Computed values

Formula  Case  Theory  Remark  Electron affinity [eV]
Hg1 Se1  neutral Se vacancy (VSe) in a sheet, 32-atom host supercell  PBEsol  doubtful  4.18